First-principles data

1. the gas-phase dissociative ionization e⁻ + Pt(CO)3(NH3) → Pt(CO)3 + NH3⁺ + 2 e⁻: ωB97M-V//ωB97X-D3(BJ) (remark: not checked against measurements) thermochemical threshold energy at 0 K 10.32 eV
2. gas-phase electron-impact dissociative ionization e + Ni(CO)₂(PF₃) → Ni(CO)(PF₃)⁺ + CO + 2e: B2GP-PLYP-D3(BJ)//ωB97X-D3(BJ) (remark: not checked against measurements; the double hybrid and the other functionals disagree) thermochemical threshold energy at 0 K 10.67 eV
3. the gas-phase dissociative electron attachment e⁻ + Ti(OMe)3(SMe) → Ti(OMe)3 + SMe⁻: PBE0-D3(BJ)//ωB97X-D3(BJ) (remark: not checked against measurements) thermochemical threshold energy at 0 K 1.13 eV
4. the gas-phase ion-pair formation e⁻ + BMe2(OH2) → BMe2⁻ + H2O⁺ + e⁻: CCSD(T)//ωB97X-D3(BJ) (remark: not checked against measurements) thermochemical threshold energy at 0 K 12.57 eV
5. the gas-phase dissociative ionization e⁻ + SiMe2(NC4H8) → SiMe2 + NC4H8⁺ (rearranged) + 2 e⁻, ligand: pyrrolidino: B2GP-PLYP-D3(BJ)//ωB97X-D3(BJ) (remark: not checked against measurements) thermochemical threshold energy at 0 K 8.14 eV
6. gas-phase dissociative ionization e⁻ + ZnEt(OH) → Zn(OH) + C2H5⁺ + 2 e⁻: ωB97M-V//ωB97X-D3(BJ) (remark: not checked against measurements) thermochemical threshold energy at 0 K 10.98 eV
7. reaction ZrCl₃(O₂CH)(g) + e⁻ → ZrCl₂(O₂CH)⁻(g) + Cl(g): B2GP-PLYP-D3(BJ)//ωB97X-D3(BJ) (remark: not checked against measurements; a ground state's spin is unsure) thermochemical threshold energy at 0 K 3.71 eV
8. gas-phase dissociative ionization e⁻ + SnMe(OMe)3 → Sn(OMe)3 + CH3⁺ + 2 e⁻: B2GP-PLYP-D3(BJ)//ωB97X-D3(BJ) (remark: not checked against measurements) thermochemical threshold energy at 0 K 12.58 eV
9. gas-phase dissociative ionization e⁻ + Zr(NMe2)2(OH) → Zr(NMe2)(OH)⁺ + NMe2 + 2 e⁻: PBE0-D3(BJ)//ωB97X-D3(BJ) (remark: not checked against measurements) thermochemical threshold energy at 0 K 9.49 eV
10. gas-phase dissociative ionization e⁻ + Rh(C5Me5)(cod) → Rh(C5Me5) + cod⁺ + 2 e⁻, cod: 1,5-cyclooctadiene: B2GP-PLYP-D3(BJ)//ωB97X-D3(BJ) (remark: not checked against measurements; the double hybrid and the other functionals disagree) thermochemical threshold energy at 0 K 12.99 eV
11. gas-phase ion-pair formation e⁻ + Ir(Me-amd)(cod) → Ir(Me-amd)⁻ (rearranged) + cod⁺ + e⁻, Me-amd: N,N'-dimethylacetamidinato, cod: 1,5-cyclooctadiene: ωB97M-V//ωB97X-D3(BJ) (remark: not checked against measurements; includes a large, rough spin-orbit shift) thermochemical threshold energy at 0 K 12.59 eV
12. gas-phase ion-pair formation e⁻ + InH2Et → InH2⁻ + C2H5⁺ + e⁻: CCSD(T)//ωB97X-D3(BJ) (remark: not checked against measurements) thermochemical threshold energy at 0 K 9.21 eV